First-principles data

Crystal & Space group & System & Method & Remark & A$_{dip}$(⁴⁷Ti) (A∥ = A$_{iso}$ + 2A_dip) [MHz] \\
\hline
wurtzite AlN & #186 & Sc-Ti pair (Sc$_{\mathrm{Al}}$–Ti$_{\mathrm{Al}}$), charge -1, spin 1, about Cs symmetry, nucleus: Ti with 4 N at 2.03 to 2.22 Å, part of the defect and with the most spin & PBEsol on HSE06 geometries & transition-metal guests' couplings missed their lab check; the orbital term is left out, and may be large & -4.43 \\